[r²SCAN+rVV10] tetragonal intermetallic Sm2Au2Hg (space group P4/mbm): bulk elastic modulus = 89 GPa
[r2SCAN] L12 Cu3Pd: modulus of elasticity in shear = 53 GPa, modulus of elasticity in tension = 145 GPa
[r²SCAN+rVV10] zinc-blende InAs (space group F-43m): surface energy γ of the lowest-energy face in its most stable termination = 0.69 J/m2
[r²SCAN+rVV10] monoclinic iridium phosphide IrP2 (100) (space group P21/c): electron affinity (semilocal DFT) = 4.70 eV, VBM depth below vacuum (semi-local functional) = 5.47 eV
[r2SCAN] cubic intermetallic W15Mo16Bi (space group F-43m): E_f = 0.1 eV atom⁻¹
[r²SCANh] monoclinic Cd16Hg16O31Se (space group Cm): net spin moment = 0.0 μB per atom
[r2SCAN] Co3CdN (space group Pm-3m), (111) surface: surface formation energy = 1.5 J/m2
[r²SCAN+rVV10] RbHgSbSe3 (space group P21/c): density ρ = 5.76 g cm⁻³, ΔE vs. competing phases = 0 meV atom⁻¹, cohesion energy = 2.69 eV atom⁻¹